Task: estimate the transition-state theory on r2SCAN+rVV10 (no better than guessing on published processes) result for the initial uptake of tricarbonyl(trimethylenemethane)ruthenium after the inhibitor trimethoxy(propyl)silane (100 Pa; a layer with a one-molecule gap in each cell wherever it stays) on bare Ru(0001) versus amorphous Ta2O5 with 4.7 OH per nm² (precursor at 10 Pa) (remark: this method missed its lab check on sticking probabilities; first steps on ideal surfaces, not a film's selectivity; one patch of a glass that a learned potential made; the slab has a lower form; this approach missed its lab check on selectivity; uptake on Ru(0001) may be too high; uptake on Ta2O5 may be too high).
Answer: decadic logarithm of the uptake rate ratio r(Ru(0001))/r(Ta2O5) at 150 °C 10.4 and decadic logarithm of the uptake rate ratio r(Ru(0001))/r(Ta2O5) at 250 °C 10.1